DFT results

crystal; space group; system; theory; remark; result
K2PdH3Cl; Amm2; -; r²SCAN; doubtful: two programs disagree under PBEsol; n(193 nm) 1.406
Pd6Cu2B; Fm-3m; +3% biaxial strain in the (001) plane; PBEsol; doubtful: two programs disagree under PBEsol; n(193 nm) 1.541
BeMg2Te3; Cmc2_1; -; DD-r²SCANH; doubtful; n(193 nm) 2.663
AgAuSn; F-43m; -; r²SCAN; doubtful: two programs disagree under PBEsol; n(193 nm) 0.939
MgZnSiAl2; I4mm; -; TASK; doubtful; n(193 nm) 0.604
Sr2HgGe; Pm-3m; -; TASK; -; n(193 nm) 1.483
TaCu5; P-62m; -; PBEsol; doubtful: two programs disagree under PBEsol; n(193 nm) 1.149
AuGeSb; F-43m; -; r²SCAN; doubtful: two programs disagree under PBEsol; n(193 nm) 0.923
PtCu3; Pmm2; -1% uniaxial strain along [010]; PBEsol; doubtful; n(193 nm) 1.254
FePdSb; P4/nmm; -; r²SCAN; -; "n(193 nm) 1.508; imaginary refractive index (193 nm) 2.088"
In3Ga3AsSb5; Pmm2; -; BEEF-vdW; doubtful; n(193 nm) 0.651
CaReF6; R-3; -; PBEsol; doubtful; n(193 nm) 1.577
CdPbSeTe; P4/nmm; at 3 GPa; PBEsol; -; "n(193 nm) 1.233; imaginary refractive index (193 nm) 1.774"
Mg2PbO4; C2/m; -; PBEsol; -; "n(193 nm) 2.365; imaginary refractive index (193 nm) 0.819; mean long-wavelength refractive index 2.167"
Hg3ZnS3Te; Pm; -; PBE0; -; "n(193 nm) 1.889; imaginary refractive index (193 nm) 1.137"
Ba2GeS3; C2/c; -; HSE06; doubtful; n(193 nm) 1.701
YAu4Hg2; I4/mmm; -; PBEsol; doubtful: two programs disagree under PBEsol; n(193 nm) 1.000
SnC6Si; Amm2; +2% uniaxial strain along [010]; r²SCAN+rVV10; -; "n(193 nm) 1.085; imaginary refractive index (193 nm) 0.932"
Pt2Cu3Au3; P2/m; P2/m order with 53% unlike pairs; PBEsol; doubtful: two programs disagree under PBEsol; n(193 nm) 1.433
Ir2HgGa; Fm-3m; -; r²SCAN; -; "n(193 nm) 2.505; imaginary refractive index (193 nm) 2.498"
HfAg5; P4/mmm; -; PBEsol; doubtful: two programs disagree under PBEsol; n(193 nm) 0.985
Ca3As2; P63/mmc; -; PBEsol; -; "n(193 nm) 1.221; imaginary refractive index (193 nm) 1.558; mean long-wavelength refractive index 2.578"
KHSe; Cc; -; PBEsol; -; "n(193 nm) 1.609; imaginary refractive index (193 nm) 0.791; mean long-wavelength refractive index 1.573"
AuZn5; Amm2; -; r²SCAN; doubtful: two programs disagree under PBEsol; n(193 nm) 0.560
CoPtCuAl5; P4mm; -; r²SCAN; doubtful: two programs disagree under PBEsol; n(193 nm) 1.220
NaBrF2; R-3m; -; HSE06; doubtful: two programs disagree under PBEsol; "n(193 nm) 1.984; imaginary refractive index (193 nm) 0.034"
Ti4Rh4Bi3As; P-43m; -; HSE06; doubtful: two programs disagree under PBEsol; n(193 nm) 1.780
Au3Ge; Pmmn; -; r²SCAN; doubtful: two programs disagree under PBEsol; n(193 nm) 1.306
Nb2AgO6; P-1; -; PBEsol; -; "n(193 nm) 1.873; imaginary refractive index (193 nm) 1.219"
KBaP; F-43m; -; HSE06; doubtful: two programs disagree under PBEsol; n(193 nm) 1.255
VCoNiSi3; R3m; +2.25% uniaxial strain along [1-100], other dimensions held; PBEsol; -; "n(193 nm) 1.629; imaginary refractive index (193 nm) 2.692"
HfGeO4; Cmmm; -; HSE06; doubtful: two programs disagree under PBEsol; n(193 nm) 2.360